First-principles data

CrSbCo2O6 (Cmcm) by DFT-r2SCAN -> highest spin moment of any atom 2.650 μ_B
Ge2OF2 (C2/m), (001) in-plane biaxial strain of -0.5% by vdW-DF-cx -> energy relative to the unstrained structure 0.088 meV atom⁻¹, direction-averaged in-plane stress σip (positive for tension) -0.197 GPa
L12 TaCo3 (Pm-3m) by DFT-PBEsol (remark: without LO-TO splitting) -> highest-frequency Γ mode without LO–TO splitting 266 cm-1
Te2Ta2Se9 (Fdd2) by DFT-r2SCAN -> me* 0.95 m₀
GeSc2Se2Te2 (I-4m2), +1.5% biaxial strain in the (001) plane by DFT-PBEsol -> energy relative to the unstrained structure 5.375 meV atom⁻¹, direction-averaged in-plane stress σip (positive for tension) 2.222 GPa
Ti4CN (I-4m2), +1% axial strain in the [100] direction by PET-MAD-S 1.6 (machine-learned potential) -> energy relative to the unstrained structure 1.223 meV atom⁻¹, applied uniaxial stress (σ > 0 for tension) 3.150 GPa
AlGa4TaTi4 (C2/m), -1% axial strain in the [001] direction by DFT-PBE -> longest Ti–neighbour distance in the first coordination sphere 2.864 angstrom, average transverse strain 0.309 %
GaIn6P7 (R3m), -1.6% biaxial strain in the (0001) plane by DFT-PBEsol -> out-of-plane strain ε⊥ for the (0001) orientation 0.970 %
MgCNi3 (Pm-3m), at 3 GPa by LDA (VWN) -> DOS near EF (about ±0.2 eV) 0.860 states/eV per atom
Al8CuNi6Pt (Pmmm), -1% axial strain in the [001] direction by DFT-PBE -> DOS near EF (about ±0.4 eV) 0.351 states/eV per atom
RuZrSr2O6 (C2/m), -0.8% axial strain in the [001] direction by DFT-PBE -> longest O–neighbour distance in the first coordination sphere 2.090 angstrom, average transverse strain 0.267 %
Cd2SeTe (P3m1), +1.6% biaxial strain in the (0001) plane by DFT-PBEsol (remark: without LO-TO splitting) -> highest-frequency Γ mode without LO–TO splitting 174 cm-1
hafnium silicate (Ima2), -1% axial strain in the [100] direction by DFT-PBE (remark: doubtful) -> reciprocal of the direction-averaged inverse hole effective mass 2.086 m₀
Pd2InSb (Pmma), -1% biaxial strain in the (010) plane by DFT-PBE -> longest Sb–neighbour distance in the first coordination sphere 2.784 angstrom, out-of-plane strain ε⊥ for the (010) orientation 1.267 %
Sn2W2SSe7 (P3m1) by rev-vdW-DF2 -> formation enthalpy -0.25 eV/atom
AgSr2O4 (I4/mmm), +1% axial strain in the [100] direction by DFT-PBE -> energy relative to the unstrained structure 0.729 meV atom⁻¹, applied uniaxial stress (σ > 0 for tension) 1.728 GPa
Al5CuAg4 (P-6m2), sheared by +2.25% between the [11-20] and [0001] axes by EAM (force field) (remark: doubtful: it relaxed to a cell whose proportions differ from the given one's by over 8%) -> energy relative to the unstrained structure 0.558 meV atom⁻¹, shear stress σs 0.479 GPa
MoWTe4, sheet by revPBE -> CBM depth below vacuum 3.68 eV
BaCrSb2 (I4/mmm), at 3 GPa by DFT-PBEsol -> DOS near EF (about ±0.2 eV) 0.697 states/eV per atom, highest spin moment of any atom 2.956 μ_B
Al2CoRu (Fm-3m) by DFT-r2SCAN -> bulk modulus B 208 GPa
MoV2NbS6 (R3) by DFT-PBEsol -> average volume per atom 16.1 Å³ per atom
Hf2LaNaO6 (Fm-3m) by DFT-r2SCAN (remark: doubtful) -> me* 3.52 m₀
Fe3MnGe8 (C222), -1% axial strain in the [010] direction by DFT (LDA) -> unit-cell edge length a 4.863 angstrom, unit cell dimension b 8.056 angstrom, unit-cell parameter c 8.163 angstrom, crystallographic density Dx 8.344 g cm⁻³, average distance from each atom to its closest neighbor 2.463 angstrom, shortest Ge nearest-neighbour distance 2.471 angstrom
BeBaTe2 (P3m1) by PET-OMat-S+D3(BJ) (machine-learned potential) -> average volume per atom 34.8 Å³ per atom
IrSeTe (Pmn2_1) by RPBE -> DOS near EF (about ±0.2 eV) 0.829 states/eV per atom
GeSi4C5 (I-4) by HSE06@PBE -> calculated lowest direct bandgap 3.003 eV
Hf2LaKO6 (Pmm2) by DFT-PBE -> formation enthalpy -3.31 eV/atom
HfSTe, sheet by PBEsol+SOC -> workfunction 5.22 eV
GePbCSn (R3m) by DFT (LDA) -> DOS near EF (about ±0.2 eV) 0.189 states/eV per atom, average Fermi velocity 4.816 10⁵ m/s
ZrSi2O6 (C222) by PET-OMat-S (machine-learned potential) -> average volume per atom 17.4 Å³ per atom
K2NaMn2F7 (I4/mmm) by DFT-r2SCAN -> net magnetic moment μ 0.00 μB per atom
L12 Pt3Zn (Pm-3m) by DFT-PBE -> second-order elastic constant C44 98.10 GPa, Voigt-Reuss-Hill Poisson ratio ν_VRH 0.348, longitudinal sound velocity vl (polycrystalline) 4.189 km/s, vt (polycrystal) 2.023 km/s, θD^el 273.2 K